We ran PBE on the (100) facet of monoclinic Fe2Ni (C2/m, No. 12) (6.1 Å thin film) and found that its DOS within ~0.2 eV of EF is 0.829 states/eV per atom, its spin polarisation near the Fermi level is -60.36 % and its largest on-site spin moment is 2.930 μ_B.